{"compound": "BiIn₅Mg₆", "space_group": "Immm, orthorhombic", "method": "r²SCAN", "PDOS(EF) of indium 5s orbitals per eV per atom of In": 0.11, "PDOS(EF) of indium 5p orbitals per eV per atom of In": 0.41, "PDOS(EF) of bismuth 6s orbitals per eV per atom of Bi": 0.035, "PDOS(EF) of bismuth 6p orbitals per eV per atom of Bi": 0.40}
{"compound": "InCoSc", "space_group": "Cmcm, orthorhombic", "method": "r²SCAN", "PDOS(EF) of scandium 3d orbitals per eV per atom of Sc": 0.41, "PDOS(EF) of cobalt 3d orbitals per eV per atom of Co": 0.25, "PDOS(EF) of indium 5s orbitals per eV per atom of In": 0.014, "PDOS(EF) of indium 5p orbitals per eV per atom of In": 0.23}
{"compound": "NpNiLiS₃", "space_group": "P2₁/m, monoclinic", "method": "r²SCAN", "PDOS(EF) of nickel 3d orbitals per eV per atom of Ni": 0.62, "PDOS(EF) of neptunium 6d orbitals per eV per atom of Np": 0.062, "PDOS(EF) of neptunium 5f orbitals per eV per atom of Np": 0.95, "PDOS(EF) of sulfur 3p orbitals per eV per atom of S": 0.17}
{"compound": "BiAuCu₄", "space_group": "F4̄3m, cubic", "method": "r²SCAN", "PDOS(EF) of copper 3d orbitals per eV per atom of Cu": 0.073, "PDOS(EF) of gold 5d orbitals per eV per atom of Au": 0.068, "PDOS(EF) of bismuth 6s orbitals per eV per atom of Bi": 0.028, "PDOS(EF) of bismuth 6p orbitals per eV per atom of Bi": 0.36}
{"compound": "Ga₅RhSc", "space_group": "P4/mmm, tetragonal", "method": "r²SCAN", "PDOS(EF) of scandium 3d orbitals per eV per atom of Sc": 0.42, "PDOS(EF) of rhodium 4d orbitals per eV per atom of Rh": 0.28, "PDOS(EF) of gallium 4s orbitals per eV per atom of Ga": 0.036, "PDOS(EF) of gallium 4p orbitals per eV per atom of Ga": 0.18}
{"compound": "GaSc₃CN", "space_group": "P3̄m1, trigonal", "method": "r²SCAN", "PDOS(EF) of scandium 3d orbitals per eV per atom of Sc": 0.41, "PDOS(EF) of gallium 4s orbitals per eV per atom of Ga": 0.078, "PDOS(EF) of gallium 4p orbitals per eV per atom of Ga": 0.56, "PDOS(EF) of carbon 2p orbitals per eV per atom of C": 0.64, "PDOS(EF) of nitrogen 2p orbitals per eV per atom of N": 0.028}
{"compound": "BiHf₂P", "space_group": "R3m, rhombohedral", "method": "r²SCAN", "PDOS(EF) of hafnium 5d orbitals per eV per atom of Hf": 0.15, "PDOS(EF) of bismuth 6s orbitals per eV per atom of Bi": 0.002, "PDOS(EF) of bismuth 6p orbitals per eV per atom of Bi": 0.028, "PDOS(EF) of phosphorus 3p orbitals per eV per atom of P": 0.010}
{"compound": "Al₂NbTi", "space_group": "I4̄m2, tetragonal", "method": "r²SCAN", "PDOS(EF) of titanium 3d orbitals per eV per atom of Ti": 1.37, "PDOS(EF) of niobium 4d orbitals per eV per atom of Nb": 0.74, "PDOS(EF) of aluminum 3p orbitals per eV per atom of Al": 0.21}
{"compound": "Al₅Cu₆Ca", "space_group": "Fddd, orthorhombic", "method": "r²SCAN", "PDOS(EF) of calcium 3d orbitals per eV per atom of Ca": 0.31, "PDOS(EF) of copper 3d orbitals per eV per atom of Cu": 0.069, "PDOS(EF) of aluminum 3p orbitals per eV per atom of Al": 0.26}
{"compound": "Pd7CuAu4", "space_group": "P-1", "method": "r²SCAN", "PDOS(EF) of palladium 4d orbitals per eV per atom of Pd": 1.14, "PDOS(EF) of copper 3d orbitals per eV per atom of Cu": 0.27, "PDOS(EF) of gold 5d orbitals per eV per atom of Au": 0.25}
{"compound": "ErAu4", "space_group": "I4/m", "method": "r²SCAN", "PDOS(EF) of erbium 5d orbitals per eV per atom of Er": 0.56, "PDOS(EF) of gold 5d orbitals per eV per atom of Au": 0.051}
{"compound": "Sc₆SbTe₂", "space_group": "Pnma, orthorhombic", "method": "r²SCAN", "PDOS(EF) of scandium 3d orbitals per eV per atom of Sc": 0.93, "PDOS(EF) of antimony 5s orbitals per eV per atom of Sb": 0.004, "PDOS(EF) of antimony 5p orbitals per eV per atom of Sb": 0.039, "PDOS(EF) of tellurium 5s orbitals per eV per atom of Te": 0.004, "PDOS(EF) of tellurium 5p orbitals per eV per atom of Te": 0.037}
{"compound": "ZnCuZr", "space_group": "Immm, orthorhombic", "method": "r²SCAN", "PDOS(EF) of zirconium 4d orbitals per eV per atom of Zr": 0.96, "PDOS(EF) of copper 3d orbitals per eV per atom of Cu": 0.12, "PDOS(EF) of zinc 3d orbitals per eV per atom of Zn": 0.015}
{"compound": "Ag4AuGa3", "space_group": "I4/mmm", "method": "r²SCAN", "PDOS(EF) of silver 4d orbitals per eV per atom of Ag": 0.059, "PDOS(EF) of gold 5d orbitals per eV per atom of Au": 0.091, "PDOS(EF) of gallium 4s orbitals per eV per atom of Ga": 0.15, "PDOS(EF) of gallium 4p orbitals per eV per atom of Ga": 0.39}
{"compound": "La2SnSi2", "space_group": "P4/mbm", "method": "r²SCAN", "PDOS(EF) of lanthanum 5d orbitals per eV per atom of La": 0.54, "PDOS(EF) of lanthanum 4f orbitals per eV per atom of La": 0.12, "PDOS(EF) of tin 5s orbitals per eV per atom of Sn": 0.077, "PDOS(EF) of tin 5p orbitals per eV per atom of Sn": 0.39, "PDOS(EF) of silicon 3p orbitals per eV per atom of Si": 0.22}
{"compound": "Rh₅Sr₂B₄", "space_group": "Fmmm, orthorhombic", "method": "r²SCAN", "PDOS(EF) of strontium 4d orbitals per eV per atom of Sr": 0.21, "PDOS(EF) of rhodium 4d orbitals per eV per atom of Rh": 0.37, "PDOS(EF) of boron 2p orbitals per eV per atom of B": 0.43}